Computed values

PBEsol (partly with r2SCAN force constants) + T-matrix and Boltzmann transport run on zinc blende AlAs (F-43m), point defect Cr_Al, q = -1, S = 4/2, without phonon–carrier scattering, n_def = 1×10²⁰ cm⁻³ (remark: the same calculation in r2SCAN missed its lab check on dopants that give free carriers; leaves out scattering by the defect's spin or reorientation; from a small supercell, whose images affect the defect strongly; sensitive to a small gap between the defect's levels) finished: mean inverse phonon lifetime at 0.5 THz from the defect mass difference alone = 0.0023 ns⁻¹, mean inverse phonon lifetime at 1 THz from the defect mass difference alone = 0.044 ns⁻¹, mean inverse phonon lifetime at 1.5 THz from the defect mass difference alone = 0.34 ns⁻¹, mean inverse phonon lifetime at 2 THz from the defect mass difference alone = 2.7 ns⁻¹, mean inverse phonon lifetime at 3 THz from the defect mass difference alone = 7.5 ns⁻¹, mean inverse phonon lifetime at 4 THz from the defect mass difference alone = 5.7 ns⁻¹
HSE06 (partly with r2SCAN force constants) + T-matrix and Boltzmann transport run on cubic ZnTe, point defect P_Te, q = -1, n_def = 1 × 10²⁰ cm⁻³, no scattering by free carriers (remark: the same calculation in r2SCAN missed its lab check on dopants that give free carriers) finished: mean inverse phonon lifetime at 0.5 THz from the defect mass difference alone = 0.049 ns⁻¹, mean inverse phonon lifetime at 1 THz from the defect mass difference alone = 0.90 ns⁻¹, mean inverse phonon lifetime at 1.5 THz from the defect mass difference alone = 6.9 ns⁻¹, mean inverse phonon lifetime at 2 THz from the defect mass difference alone = 25 ns⁻¹
PBEsol (partly with r2SCAN force constants) + T-matrix and Boltzmann transport run on ZnInGaO4 (R3m), point defect As_Zn, ordered host, 1×10²⁰ defects per cm³ in charge state +3, excluding free-carrier scattering (remark: the same calculation in r2SCAN missed its lab check on dopants that give free carriers; the real, disordered material conducts heat much less well) finished: mean inverse phonon lifetime at 1.5 THz from the defect mass difference alone = 0.014 ns⁻¹, mean inverse phonon lifetime at 4 THz from the defect mass difference alone = 4.0 ns⁻¹
r2SCAN + T-matrix and Boltzmann transport run on zinc-blende GaSb (F-43m), W on Ga's site, charge +1, 2 unpaired electrons, no free-carrier scattering, 1e20 defects/cm³ (remark: this method missed its lab check on dopants that give free carriers; leaves out scattering by the defect's spin or reorientation) finished: mean inverse phonon lifetime at 0.5 THz from the defect mass difference alone = 0.058 ns⁻¹, mean inverse phonon lifetime at 1 THz from the defect mass difference alone = 2.3 ns⁻¹, mean inverse phonon lifetime at 1.5 THz from the defect mass difference alone = 41 ns⁻¹, mean inverse phonon lifetime at 2 THz from the defect mass difference alone = 18 ns⁻¹, mean inverse phonon lifetime at 3 THz from the defect mass difference alone = 3.7 ns⁻¹
HSE06 (partly with r2SCAN force constants) + T-matrix and Boltzmann transport run on zinc blende AlP, point defect Ta_Al, q = +2, n_def = 1 × 10²⁰ cm⁻³, no scattering by free carriers (remark: the same calculation in r2SCAN missed its lab check on dopants that give free carriers; from a small supercell, whose images affect the defect strongly) finished: mean inverse phonon lifetime at 1 THz from the defect mass difference alone = 1.6 ns⁻¹, mean inverse phonon lifetime at 1.5 THz from the defect mass difference alone = 17 ns⁻¹, mean inverse phonon lifetime at 2 THz from the defect mass difference alone = 260 ns⁻¹, mean inverse phonon lifetime at 3 THz from the defect mass difference alone = 110 ns⁻¹, mean inverse phonon lifetime at 4 THz from the defect mass difference alone = 65 ns⁻¹, mean inverse phonon lifetime at 6 THz from the defect mass difference alone = 65 ns⁻¹
PBEsol (partly with r2SCAN force constants) + T-matrix and Boltzmann transport run on AlSb (F-43m), Zr on Al's site, charge +1, no free-carrier scattering, 1e20 defects/cm³ (remark: the same calculation in r2SCAN missed its lab check on dopants that give free carriers) finished: mean inverse phonon lifetime at 0.5 THz from the defect mass difference alone = 0.025 ns⁻¹, mean inverse phonon lifetime at 1 THz from the defect mass difference alone = 0.73 ns⁻¹, mean inverse phonon lifetime at 1.5 THz from the defect mass difference alone = 15 ns⁻¹, mean inverse phonon lifetime at 2 THz from the defect mass difference alone = 14 ns⁻¹, mean inverse phonon lifetime at 3 THz from the defect mass difference alone = 3.5 ns⁻¹
r2SCAN + T-matrix and Boltzmann transport run on zinc blende BP, point defect Y_B, charge state +2, off-center Y, free-carrier scattering neglected, defect concentration 1×10²⁰ cm⁻³ (remark: this method missed its lab check on dopants that give free carriers; rough, as its electronic state depends on the k-points; rough, as an atom is too loosely held to be harmonic; sensitive to a small gap between the defect's levels; its structure depends on the supercell's size) finished: mean inverse phonon lifetime at 1.5 THz from the defect mass difference alone = 0.25 ns⁻¹, mean inverse phonon lifetime at 2 THz from the defect mass difference alone = 0.91 ns⁻¹, mean inverse phonon lifetime at 3 THz from the defect mass difference alone = 7.4 ns⁻¹, mean inverse phonon lifetime at 4 THz from the defect mass difference alone = 58 ns⁻¹, mean inverse phonon lifetime at 6 THz from the defect mass difference alone = 210 ns⁻¹, mean inverse phonon lifetime at 8 THz from the defect mass difference alone = 81 ns⁻¹
HSE06 (partly with r2SCAN force constants) + T-matrix and Boltzmann transport run on alpha-Al2O3, point defect Se_O, q = +4, Se relaxed into a vacancy–Se_i-like complex, phonon–electron scattering omitted, n_def = 1 × 10^20 cm^-3 (remark: the same calculation in r2SCAN missed its lab check on dopants that give free carriers) finished: mean inverse phonon lifetime at 2 THz from the defect mass difference alone = 0.47 ns⁻¹, mean inverse phonon lifetime at 3 THz from the defect mass difference alone = 3.3 ns⁻¹, mean inverse phonon lifetime at 4 THz from the defect mass difference alone = 19 ns⁻¹, mean inverse phonon lifetime at 6 THz from the defect mass difference alone = 140 ns⁻¹, mean inverse phonon lifetime at 8 THz from the defect mass difference alone = 68 ns⁻¹, mean inverse phonon lifetime at 12 THz from the defect mass difference alone = 30 ns⁻¹
PBEsol (partly with r2SCAN force constants) + T-matrix and Boltzmann transport run on wurtzite AlN, point defect As_Al, q = -1, S = 1/2, n_def = 1 × 10²⁰ cm⁻³, no scattering by free electrons or holes (remark: the same calculation in r2SCAN missed its lab check on dopants that give free carriers; leaves out scattering by the defect's spin or reorientation; from a small supercell, whose images affect the defect strongly) finished: mean inverse phonon lifetime at 2 THz from the defect mass difference alone = 0.51 ns⁻¹, mean inverse phonon lifetime at 3 THz from the defect mass difference alone = 3.6 ns⁻¹, mean inverse phonon lifetime at 4 THz from the defect mass difference alone = 20 ns⁻¹, mean inverse phonon lifetime at 6 THz from the defect mass difference alone = 150 ns⁻¹, mean inverse phonon lifetime at 8 THz from the defect mass difference alone = 60 ns⁻¹, mean inverse phonon lifetime at 12 THz from the defect mass difference alone = 51 ns⁻¹
HSE06 (partly with r2SCAN force constants) + T-matrix and Boltzmann transport run on 4H-SiC (P6_3mc), point defect Cd_Si, 4H phase, 1×10²⁰ defects/cm³ on Si h sites, +1 charge state, spin moment 3 μ_B each, excluding scattering by free carriers (remark: the same calculation in r2SCAN missed its lab check on dopants that give free carriers; leaves out scattering by the defect's spin or reorientation; from a small supercell, whose images affect the defect strongly) finished: mean inverse phonon lifetime at 2 THz from the defect mass difference alone = 0.82 ns⁻¹, mean inverse phonon lifetime at 3 THz from the defect mass difference alone = 6.2 ns⁻¹, mean inverse phonon lifetime at 4 THz from the defect mass difference alone = 40 ns⁻¹, mean inverse phonon lifetime at 6 THz from the defect mass difference alone = 350 ns⁻¹, mean inverse phonon lifetime at 8 THz from the defect mass difference alone = 82 ns⁻¹, mean inverse phonon lifetime at 12 THz from the defect mass difference alone = 65 ns⁻¹
HSE06 (partly with r2SCAN force constants) + T-matrix and Boltzmann transport run on cubic InP (F-43m), point defect K_In, charge state -2, off-center K, free-carrier scattering neglected, defect concentration 1×10²⁰ cm⁻³ (remark: the same calculation in r2SCAN missed its lab check on dopants that give free carriers) finished: mean inverse phonon lifetime at 0.5 THz from the defect mass difference alone = 0.019 ns⁻¹, mean inverse phonon lifetime at 1 THz from the defect mass difference alone = 0.35 ns⁻¹, mean inverse phonon lifetime at 1.5 THz from the defect mass difference alone = 2.3 ns⁻¹, mean inverse phonon lifetime at 2 THz from the defect mass difference alone = 12 ns⁻¹, mean inverse phonon lifetime at 3 THz from the defect mass difference alone = 67 ns⁻¹
HSE06 (partly with r2SCAN force constants) + T-matrix and Boltzmann transport run on wurtzite InN, point defect C_In, charge state +1, off-center C, free-carrier scattering neglected, defect concentration 1×10²⁰ cm⁻³ (remark: the same calculation in r2SCAN missed its lab check on dopants that give free carriers; from a small supercell, whose images affect the defect strongly; rough, as an atom is too loosely held to be harmonic) finished: mean inverse phonon lifetime at 0.5 THz from the defect mass difference alone = 0.014 ns⁻¹, mean inverse phonon lifetime at 1 THz from the defect mass difference alone = 0.21 ns⁻¹, mean inverse phonon lifetime at 1.5 THz from the defect mass difference alone = 0.94 ns⁻¹, mean inverse phonon lifetime at 2 THz from the defect mass difference alone = 2.7 ns⁻¹, mean inverse phonon lifetime at 3 THz from the defect mass difference alone = 18 ns⁻¹, mean inverse phonon lifetime at 4 THz from the defect mass difference alone = 47 ns⁻¹
HSE06 (partly with r2SCAN force constants) + T-matrix and Boltzmann transport run on β-Ga2O3 (C2/m), Br on O's site, threefold (two octahedral Ga neighbors) O site, charge +1, no free-carrier scattering, 1e20 defects/cm³ (remark: the same calculation in r2SCAN missed its lab check on dopants that give free carriers) finished: mean inverse phonon lifetime at 1.5 THz from the defect mass difference alone = 0.39 ns⁻¹, mean inverse phonon lifetime at 2 THz from the defect mass difference alone = 1.7 ns⁻¹, mean inverse phonon lifetime at 3 THz from the defect mass difference alone = 19 ns⁻¹, mean inverse phonon lifetime at 4 THz from the defect mass difference alone = 27 ns⁻¹, mean inverse phonon lifetime at 6 THz from the defect mass difference alone = 28 ns⁻¹